{"compound": "Ta₆W₅Ge", "space_group": "Immm", "method": "r²SCAN", "imaginary part of the interband dielectric function at 3 eV": 19, "imaginary part of the interband dielectric function at 5 eV": 18}
{"compound": "SrAcB₁₂", "space_group": "Fm3̄m", "method": "r²SCAN", "imaginary part of the interband dielectric function at 3 eV": 4.4, "imaginary part of the interband dielectric function at 5 eV": 7.6}
{"compound": "TmRhB4", "space_group": "Pbam", "method": "r²SCAN", "imaginary part of the interband dielectric function at 0.5 eV": 28, "imaginary part of the interband dielectric function at 0.75 eV": 23, "imaginary part of the interband dielectric function at 1 eV": 18, "imaginary part of the interband dielectric function at 1.25 eV": 18, "imaginary part of the interband dielectric function at 1.5 eV": 15, "imaginary part of the interband dielectric function at 2 eV": 14}
{"compound": "YMg₅Rh", "space_group": "Cmcm", "method": "r²SCAN", "imaginary part of the interband dielectric function at 3 eV": 9.4, "imaginary part of the interband dielectric function at 5 eV": 3.0}